Calculated properties

DFT (LDA) run on intermetallic LiCd (space group Fd-3m, No. 227), with the lattice vectors of LiAl finished: electronic density of states near the Fermi level (within about 0.2 eV) = 0.300 states/eV per atom, Fermi-surface average of vF = 10.89 10⁵ m/s
rev-vdW-DF2 run on SnMgS2 (space group P4mm), at 4 GPa finished: relative volume variation = -12.71 %
DFT-PBEsol run on intermetallic MgNiZn (space group Imma, No. 74), uniaxial strain ∥ [100]: -0.75% finished: lattice parameter a = 4.876 Å, unit-cell parameter b = 5.070 Å, c-axis lattice parameter = 6.792 Å, ρ = 5.870 g cm⁻³, mean nearest-neighbor separation = 2.559 Å, min. Zn–1NN distance = 2.438 Å
MACE-MPA-0 (machine-learned potential) run on niobium manganese boride NbMnB4 (space group Pmmm, No. 47), uniaxial strain ∥ [010]: -3% finished: total energy per atom referenced to zero strain = 5.886 meV atom⁻¹, uniaxial stress (tension positive) = -7.222 GPa
DFT (LDA) run on NaNbSeS (space group P-6m2, No. 187), uniaxial strain ∥ [0001]: -1.5% finished: effective mass of electrons = 0.52 mₑ
optB88-vdW run on HfSn2S5Se, sheet (remark: doubtful) finished: electron affinity χ = 6.02 eV
DFT-PBE run on ordered IrGe0.4Si0.6 (space group P4/mmm, No. 123) (remark: doubtful: it includes the strain energy of another functional's geometry) finished: formation energy from the elements = -0.20 eV/atom
DFT-PBEsol run on GeHf3C3Sn (space group P3m1, No. 156), at 6 gigapascals finished: electronic density of states near the Fermi level (within about 0.2 eV) = 0.130 states/eV per atom
DFT-PBEsol run on sodium copper phosphide Na2CuP (space group Cmcm, No. 63) finished: effective mass of electrons = 0.24 mₑ
DFT-PBE run on Cu2ScGaO4 (space group P-31m) finished: ρ = 5.205 g cm⁻³, mean nearest-neighbor separation = 1.909 Å, lattice parameter a = 5.422 Å, c-axis lattice parameter = 11.50 Å
DFT-PBEsol run on indium gallium arsenide InGa6As7 (space group R3m, No. 160) finished: lattice parameter a = 4.046 Å, c-axis lattice parameter = 69.50 Å, ρ = 5.347 g cm⁻³, mean nearest-neighbor separation = 2.460 Å, min. In–1NN distance = 2.558 Å, longest In–X distance (X = first-shell neighbor) = 2.626 Å
SevenNet-l3i5 (machine-learned potential) run on ordered Sn0.25Si0.75O2 (space group P3, No. 143) finished: average volume per atom = 18.0 Å³/atom